a Si dangling bond (backed by three Si) with N in place of the Si near the interface of Si2N2O on Si(001), 1.0 Å into the Si from interface 2 | DFT-r2SCAN (remark: one site in one model; one charge is only metastable; the same calculation in HSE06 missed its lab check) | energy of the 0/-1 charge transition level above the valence-band maximum of silicon: 0.86 eV | energy of the -1/-2 charge transition level above the valence-band maximum of silicon: 1.19 eV
silicon vacancy near the interface of ZrO2/SiO2 on the (001) surface of Si, Si side of interface 1 (upper Si(001) face adjoining SiO2), depth 1.7 Å, site with 4 Si neighbors | HISS (remark: one site in one model; a nearby site is lower; a lower state of another sort isn't counted; the defect moves or rebonds away from this site; includes a wider rearrangement of the stack; the same calculation in HSE06 missed its lab check) | energy of the +2/+1 charge transition level above the valence-band maximum of silicon: 0.02 eV | energy of the +1/0 charge transition level above the valence-band maximum of silicon: 0.70 eV
interstitial H near the Si(111)/SiO2 interface, 0.1 Å inside a-SiO2 from interface 1, Si coordination number 2 (q = +1) and 1 (q = -1) | HISS (remark: one site in one model; a metastable level in HSE06; the same calculation in HSE06 missed its lab check) | energy of the +1/0 charge transition level above the valence-band maximum of silicon: 0.88 eV
interstitial N near the interface of Si4O5N2 on Si(001), 1.5 Å into the Si from interface 2, bonded to 3 Si at charge +1, bonded to 2 Si at charge -1 | DFT-HSE06 (remark: one site in one model; includes a wider rearrangement of the stack; its rebonding leaves an atom further out short of a bond; this method missed its lab check) | energy of the 0/-1 charge transition level above the valence-band maximum of silicon: 0.89 eV | distance of the (0/-1) trap level below EC of Si: 0.23 eV | ε(0/-1) − E_VBM, a-Si4O5N2: 3.10 eV | trap level (0/-1) below EC of a-Si4O5N2: 2.90 eV